At the DFT-r2SCAN level, an O atom (bonded to 1 In, 1 Ga and 1 Zn; 3.53 Å from the defect) at an O vacancy holding one H (charge +1; as H on metal; the missing O was bonded to 1 In, 1 Ga and 1 Zn; nearest metals Ga at 2.0 Å, Zn at 2.3 Å, In at 2.7 Å, Zn at 3.3 Å and Zn at 3.5 Å) in amorphous InGaZnO_x (In/Ga/Zn molar ratio 1/3/6) (remark: such values missed their lab check; a learned potential made the glass; includes a lasting rearrangement of the glass) shows a ¹⁷O quadrupole coupling constant (C_Q) of 5.19 MHz and an electric-field-gradient (EFG) asymmetry η of 0.43. At the transition-state theory on ωB97M-V level, the gas-phase reaction TaEt5 → TaHEt4 + C2H4 (remark: not checked against measurements; the saddle lies below the separated products) shows a log10 of the first-order rate coefficient at the high-pressure limit, in s⁻¹, at 200 °C of 2.1, a log10 of the first-order rate coefficient at the high-pressure limit, in s⁻¹, at 300 °C of 3.9 and a log10 of the first-order rate coefficient at the high-pressure limit, in s⁻¹, at 400 °C of 5.3. At the harmonic transition-state theory on optB88-vdW//rev-vdW-DF2 level, the surface step SiCl₂F(ads) → SiCl₂(ads) + F(ads) on CsCl-structured RuSi(110) with mixed Ru/Si termination (remark: the same calculation in rev-vdW-DF2 missed its lab check on barriers) shows a lg(k_fwd/s⁻¹) at 200 °C of 1.6, a lg(k_fwd/s⁻¹) at 300 °C of 3.5, a lg(k_fwd/s⁻¹) at 400 °C of 4.9 and a log10 of the reverse rate coefficient in s⁻¹ per surface site at 300 °C, for unit coverages of the reacting species of 8.4. According to transition-state theory on optB88-vdW//r²SCAN+rVV10 (no better than guessing on published processes), the initial uptake of HfCl4 after the inhibitor (dimethylamino)trimethylsilane (100 Pa; a full layer wherever it stays) on bare Mo(110) surface relative to amorphous SiO₂ with 4.1 OH nm⁻² (precursor supplied at 10 Pa) (remark: r2SCAN+rVV10 missed its lab check on sticking probabilities; first steps on ideal surfaces, not a film's selectivity; one patch of a glass that a learned potential made; the slab has a lower form; this approach missed its lab check on selectivity; uptake on Mo(110) is rough; uptake on SiO2 may be too high) has a log10 of the ratio of the uptake rate on Mo(110) to that on SiO₂ at 150 °C of 9.9 and a log10 of the ratio of the uptake rate on Mo(110) to that on SiO₂ at 250 °C of 7.6. According to DFT-r2SCAN, an O atom (bonded to 3 In; 3.09 Å from the defect) at interstitial H (charge +1; as a hydroxyl; nearest metals Zn at 2.4 Å, In at 2.6 Å, Ga at 2.6 Å, In at 2.7 Å and In at 2.8 Å) in amorphous In-Ga-Zn oxide (In:Ga:Zn = 10:1:1) (remark: not checked against measurements; a learned potential made the glass; without the cell's charged background, about 0.2 eV higher per unit of positive charge; with the core hole its sign may differ) has an initial-state O 1s binding energy relative to the average for oxygen in the defect-free film of -0.24 eV and an initial-state ΔBE(O 1s) vs. the same atom without the defect of 0.06 eV. According to ωB97M-V//ωB97X-D3(BJ), gaseous NFCl⁺ (cation of: chlorofluoronitrogen) has a spin multiplicity of the ground state of 1. According to rev-vdW-DF2, cyclo[CH₂CH₂CH₂CHCH](ads) on Ru(0001) has a zero-point energy change on adsorption (ΔZPE) of -0.05 eV, a net Bader charge of the adsorbate of -0.30 e, a ΔΦ_ads at an area of 1.02 nm² per adsorbate of -0.88 eV and an ω_max of the adsorbate (harmonic) of 3003 cm⁻¹. According to DFT-r2SCAN, an In atom (bonded to 6 O; 3.92 Å from the defect) at an O vacancy (charge 0; the missing O was bonded to 2 Ga and 1 Zn; nearest metals Zn at 1.5 Å, Ga at 1.6 Å, Ga at 2.3 Å, Ga at 2.5 Å and Ga at 3.4 Å) in amorphous InGaZnO_x (In/Ga/Zn molar ratio 2/1/1) (remark: not checked against measurements; a learned potential made the glass; with the core hole its sign may differ) has an initial-state In 1s binding energy relative to the average for indium in the defect-free film of 0.30 eV and an initial-state ΔBE(In 1s) vs. the same atom without the defect of 0.05 eV. According to PBE0-D3(BJ)//ωB97X-D3(BJ), the gas-phase dissociation SiH3(NHMe) → SiH3 + NHMe (remark: not checked against measurements) has a bond dissociation energy at 0 K of 3.87 eV. According to rev-vdW-DF2, an adlayer of PtCp on Si-terminated PtSi(011) (axes b < a < c) (1.58 nm² cell) (remark: not checked against measurements; lies above a mixture of thinner and denser layers in rev-vdW-DF2) has an average formation energy per adsorbed species at 1.3 per square nanometre, referred to solid platinum and the gases CH₄ and H₂ of 5.18 eV. At the scalar-relativistic r²SCAN level, the K–Co pair (neutral atoms, isolated) (zero of energy at infinitely separated atoms, lowest electronic state obtained) (remark: not checked against measurements; r2SCAN's free Co atom has a configuration that isn't the lowest in CCSD(T)) shows a potential energy of interaction with the atoms 0.8 Å apart of 164.0 eV, a potential energy of interaction with the atoms 0.9 Å apart of 98.70 eV, a potential energy of interaction with the atoms 1 Å apart of 61.47 eV, a potential energy of interaction with the atoms 1.1 Å apart of 38.74 eV, a potential energy of interaction with the atoms 1.2 Å apart of 24.27 eV and a potential energy of interaction with the atoms 1.3 Å apart of 15.05 eV. At the RPBE level, B substituting for Si at the coincidence interface of tetragonal MoSi2(110) with β-Si3N4(0001) (one solute per 0.53 nm² of interface, lattice-matched at 3:1 surface cells with a 29.9° twist, mismatch strain of 3.1% and 2.8% taken up by Si₃N₄) (remark: not checked against measurements; an idealized interface, with no sites tried inside the Si3N4; the solute relaxes over 1 Å off that site) shows an energy of the solute at its most stable segregation site minus that on a substitutional site in bulk MoSi₂ of -0.84 eV.